Calculated properties

- Al1 B5 O1 (C2/m): MACE-MPA-0 (machine-learned potential) polycrystalline shear wave velocity 5.560 km/s, ΘD (elastic) 904.0 K
- Co1 Ge5 Ni2 Si1 (Imm2): MACE-MPA-0 (machine-learned potential) polycrystalline shear wave velocity 2.439 km/s, ΘD (elastic) 328.8 K
- Cd1 Hg3 Mg2 Te6 (C2): PET-MAD-S 1.6+D3(BJ) (machine-learned potential) polycrystalline shear wave velocity 1.300 km/s, ΘD (elastic) 134.7 K
- Al1 Ga4 P5 (R3m): DFT (PBEsol) polycrystalline shear wave velocity 3.691 km/s, ΘD (elastic) 448.1 K
- Cd2 Mg1 S3 Te1 Zn1 (Pm): PET-MAD-S 1.6 (machine-learned potential) polycrystalline shear wave velocity 2.004 km/s, ΘD (elastic) 228.3 K
- Hf3ZrO4S2Te2 (P1): MACE-MPA-0 (machine-learned potential) polycrystalline shear wave velocity 2.013 km/s, ΘD (elastic) 263.7 K
- Al2 As1 P1 (R3m): DFT (PBEsol) polycrystalline shear wave velocity 3.719 km/s, ΘD (elastic) 441.9 K
- Cu1 In3 Y4 (Im-3m): DFT (PBEsol) polycrystalline shear wave velocity 2.212 km/s, ΘD (elastic) 253.3 K
- Cd3 Mg3 S1 Se11 Zn6 (P31m): PET-MAD-S 1.6 (machine-learned potential) polycrystalline shear wave velocity 2.100 km/s, ΘD (elastic) 240.2 K
- S1 Se3 Sr4 (Pm-3m): SevenNet-l3i5+D3(BJ) (machine-learned potential) polycrystalline shear wave velocity 2.339 km/s, ΘD (elastic) 251.8 K
- Co1 F8 Mn2 Zn1 (P2/m): SevenNet-0 (machine-learned potential) polycrystalline shear wave velocity 2.566 km/s, ΘD (elastic) 365.6 K
- Mg1 O6 Sn2 Zn1 (R3): DFT-LDA polycrystalline shear wave velocity 3.398 km/s, ΘD (elastic) 506.1 K